Calculations on adsorbed COOH on Ir(211) with rev-vdW-DF2 yield a shortest bond from adsorbate O to surface Ir of 2.12 Å, a shortest bond from adsorbate C to surface Ir of 1.98 Å, a longest O-C bond length within the adsorbate of 1.33 Å and a O-H bond length within the adsorbate of 0.98 Å.

Calculations on the etch step (*Si)2SiF2 + HF(g) → (*Si)SiF3 + *SiH (HF breaking the Si-Si back bond; once the site has reacted with 1 F2) on F-terminated Si(111) with one F per top-layer Si atom (A = 1.15 nm² per surface cell) with r2SCAN+rVV10 (remark: an adsorbed atom starts beneath the surface; other bonds change too) yield a length of the new Si-F bond in the product of 1.58 Å and a length of the new Si-H bond in the product of 1.46 Å.

With PBEsol, we obtain for SrTiO3 (space group Pm-3m) (cubic perovskite structure) (remark: in r2SCAN the structure is unstable, or nearly so, even before it's strained) a lattice constant a of 3.892 Å. Measurements on it find a = 3.905 Å.

With RPBE//rev-vdW-DF2, we obtain for SiCl2I2(ads) on IrSi(011) (b < a < c setting) with outermost Si layer (remark: the same calculation in rev-vdW-DF2 missed its lab check) an adsorption energy (negative if bound) of 0.29 eV and a formation energy (against HCl(g), SiH4(g), HI(g) and H2(g)) of -2.20 eV.

Calculations on cobalt at the Σ5 (310)[001] symmetric tilt grain boundary in fcc rhodium (solute coverage of one atom per 0.91 nm²) with r2SCAN (remark: not checked against measurements) yield a free-surface segregation energy from a substitutional site in bulk Rh (negative if bound) (solute at its most stable site on either fracture surface) of -0.40 eV.

Calculations on the gas-phase reaction InHMe2 → InHMe + Me with r2SCAN-D4//PBE0-D3(BJ) (remark: not checked against measurements) yield a bond dissociation enthalpy at 298 K of 241.5 kJ/mol.

With rev-vdW-DF2//r2SCAN+rVV10, we obtain for GeBr4 adsorbed on the α-cristobalite SiO2 (101) surface (4.9 single silanols nm⁻²) (0.61 intact molecules per nm²) (remark: the same calculation in r2SCAN+rVV10 missed its lab check) an adsorption energy (negative if bound) of -0.44 eV.

With RPBE//rev-vdW-DF2, we obtain for the reaction C2H4* → CH2CH* + H* on Ru(10-15) (remark: not checked against measurements) a reaction energy (each species adsorbed separately) of 0.31 eV.

Calculations on the gas-phase dissociation GaCl(OMe) → Ga(OMe) + Cl with B2GP-PLYP-D3(BJ)//ωB97X-D3(BJ) (remark: not checked against measurements) yield a bond dissociation energy at 0 K of 2.12 eV.

Calculations on P on N's site in β-Si3N4 (space group P63/m) (charge +1, spin 1/2, on the N site with 3 Si at a mean 1.73 Å, about C3h symmetry, nucleus: Si with 4 N at 1.73 to 1.76 Å, 3.38 Å from the atom with the most spin, mean of 6 alike) with DD-PBE0 on HSE06 geometries (remark: this charge is never the stable one) yield a net spin on the atom (in its Voronoi cell) of 0.000 electrons.

With r2SCAN+rVV10, we obtain for an N atom (bonded to 2 H and N, and to Zn of the surface; donating an H bond to O; one of 2 alike) of intact adsorbed N2H4 on bare amorphous InGaZnO4 substrate (adsorbate coverage of 0.86 per nm²) (remark: one small patch, and a learned potential made the glass) a shortest bond length N-H of 1.02 Å, a longest bond length N-H of 1.05 Å, a bond length N-N of 1.45 Å, a bond length N-Zn (to the surface) of 2.09 Å, a hydrogen-bond length from H to its acceptor (donated to O) of 1.81 Å and a height above the adsorbate-free surface's top heavy atom of 0.2 Å.

Calculations on an O atom (in HHfI2O; bonded to H and Hf, and to Hf of the surface) of the adsorbed product of the step O-HfI3* + H2O → O-HfI2(OH)* + HI (earlier: HfI4 binds at O-H and loses I as HI) on (-111)-oriented monoclinic HfO2 after surface hydroxylation (2.3 × 10¹⁴ terminal and 2.3 × 10¹⁴ bridging OH groups/cm²) (adsorbate coverage of 0.76 per nm²) with HSE06 ΔSCF on r2SCAN+rVV10 geometries (remark: not checked against measurements; the product may have lower forms) yield a core-level O 1s binding-energy shift (relative to O bonded to 2 H in gaseous H2O) of -2.98 eV.

With r2SCAN, we obtain for Si-substituted wurtzite AlN (cation-site fraction 6.25%) with compensating cation vacancies (cation-site fraction 2.08%) (fully relaxed, single Al44Si3N48 SQS) (remark: not checked against measurements) a lattice constant a of 3.098 Å and a lattice constant c of 4.972 Å.

With rev-vdW-DF2, we obtain for a parallel bilayer of SnS2 on GaSe in AbbA BcA stacking (sites lettered from the bottom, anions in capitals, strained to a common lattice) (remark: not checked against measurements) a valence band maximum relative to the vacuum above of -6.128 eV and a conduction band minimum relative to the vacuum above of -5.531 eV.

With r2SCAN with HSE06 band edges + a polaron self-interaction correction, we obtain for a beryllium atom occupying an aluminum lattice site (BeAl) in InAl7N8 (space group Cm) (ordered compound, not a random alloy, Wyckoff site 4b, 4 × N at d_avg = 1.89 Å) (remark: such peaks were too low in GaN; this method missed its lab check on levels) an emission peak if radiative (electron capture at charge 0) of 2.21 eV.

With optB86b-vdW on r2SCAN geometries, we obtain for dissolved Ru in V2N (space group P-31m) (element-rich limits at μi = μi(pure element) or where a vacancy formation energy reaches zero, other compounds neglected) (remark: the same calculation in r2SCAN missed its lab check; this route is in doubt) an equilibrium activation energy of diffusion by V vacancies, from its most stable site (V-rich) of 5.12 eV and an equilibrium activation energy of diffusion by V vacancies, from its most stable site (N-rich) of 3.48 eV.

Calculations on a hydrogen interstitial defect (H_i) in molybdenite (MoS2) (space group P63/mmc) (2H polytype, at the measured lattice, charge -1, atom: S with 3 Mo at 2.39 to 2.41 Å, 4.5 Å from the defect) with r2SCAN ΔSCF (remark: such values missed their lab check, which had only other elements) yield a core-level S 2p binding-energy shift (relative to the perfect crystal) of -0.47 eV, an initial-state part of the S 2p shift (relative to the perfect crystal) of -0.44 eV and a final-state (screening) part of the S 2p shift (relative to the perfect crystal) of -0.03 eV.

With optB88-vdW//rev-vdW-DF2, we obtain for splitting of chemisorbed AlHCl2 into adsorbed AlCl2 and a hydrogen adatom on Al-terminated θ-CuAl2(001) (remark: this method puts whole depositions too far uphill) a reaction energy (each species adsorbed separately) of 0.07 eV.

With LDA, we obtain for polar o-HfO2 co-doped with cation-site Gd (3.12%) and anion-site F (1.56%) (0 GPa, one Hf31GdO63F quasirandom supercell, lowest of the unconstrained ferroelectric switching paths found, 32 formula units) (remark: not checked against measurements) a switching barrier of 57.1 meV per formula unit.

With PBEsol on r2SCAN geometries, we obtain for a single Ru interstitial in H-free a-SiOC containing 9% C (net charge +1, Fermi energy at midgap, cell average over ground-state sites) (remark: not checked against measurements; the glass is a bond-switching model; this method may prefer other sites) a solution energy (against bulk Ru) of 4.81 eV and a solution energy (against a free Ru atom) of -2.96 eV.

Calculations on TiI2 adsorbed on N/Ti-terminated TiN(100) with rev-vdW-DF2 (remark: this method missed its lab check) yield a formation energy (against Ti(s), HI(g) and H2(g)) of -3.66 eV.

Calculations on wurtzite-type Al0.75Sc0.25N with yttrium substituted on 16.7% of the cation sites ((0001) film, biaxial strain ε = +3%, one quasi-random cation arrangement in an Al28Sc12Y8N48 cell) with r2SCAN+rVV10 yield an effective coordination number of Al of 3.9, a mean bond length of Al of 1.936 Å, an effective coordination number of Y of 4.4, a mean bond length of Y of 2.255 Å, an effective coordination number of Sc of 4.2 and a mean bond length of Sc of 2.129 Å.

With r2SCAN, we obtain for an amorphous multicomponent oxide with In, Ga and Zn cations in a mole ratio of 3:1:2 (free of defects) (remark: such values missed their lab check; a learned potential made the glass) a mean size of the quadrupole coupling C_Q of ⁶⁷Zn (highest of 7 quenched samples) of 23.9 MHz, a scatter (1σ) of the mean size of the quadrupole coupling C_Q of ⁶⁷Zn (over 7 quenched samples) of 1.9 MHz, a mean size of the quadrupole coupling C_Q of ⁷¹Ga (mean over 7 quenched samples) of 15.4 MHz, a mean size of the quadrupole coupling C_Q of ⁷¹Ga (lowest of 7 quenched samples) of 12.5 MHz, a mean size of the quadrupole coupling C_Q of ⁷¹Ga (highest of 7 quenched samples) of 17.8 MHz and a scatter (1σ) of the mean size of the quadrupole coupling C_Q of ⁷¹Ga (over 7 quenched samples) of 1.9 MHz.

Calculations on gaseous Al(NMe2)2 (name: bis(dimethylamido)aluminium) with ωB97M-V//ωB97X-D3(BJ) yield a Al 3s share of the orbital emptied by vertical ionization of 37 %, a Al 3p share of the orbital emptied by vertical ionization of 32 %, a N 2p share of the orbital emptied by vertical ionization of 15 %, a N 2s share of the orbital emptied by vertical ionization of 4 %, a C 2p share of the orbital emptied by vertical ionization of 4 % and a share of the orbital emptied by vertical ionization that lies outside the free atoms' occupied shells of 5 %.